| compound | symmetry | theory | atomic volume [Å³ per atom] |
|---|---|---|---|
| KYGe2Br8 | P-1 | r2SCAN+rVV10 | 33.5 |